Boltzmann equation in r2SCAN gives zinc-blende mercury telluride a r2SCAN average phonon linewidth-to-frequency ratio at 300 K of 8.2 %.
Boltzmann equation in r2SCAN predicts that Rb2AuI4 [P4/mmm] has a r2SCAN average phonon linewidth-to-frequency ratio at 300 K of 13.7 %.